HSE06+D3(BJ) predicts that a neutral Ta vacancy defect (v_Ta) (site 2 of 2) in Ta2NbWS8 (Pmm2, orthorhombic) (24-atom cell, from the pure elements) (remark: doubtful: it includes the strain energy of another functional's geometry) has a ΔE_f of 6.7 eV.
r2SCAN predicts that a neutral Si vacancy defect (Va_Si) in V3SiC (Pnma, orthorhombic) (40-atom cell, from the pure elements) has a ΔE_f of 3.6 eV.
r2SCAN predicts that a neutral Ni vacancy in NiAg2Cu4 (I4mm) (35-atom cell, from the pure elements) has a ΔE_f of 0.7 eV.
OFR2 predicts that a neutral Cr vacancy defect (v_Cr) in TaMo2CrN2 (P4mm, tetragonal) (24-atom cell, from the pure elements) (remark: doubtful: it includes the strain energy of another functional's geometry) has a ΔE_f of 1.0 eV.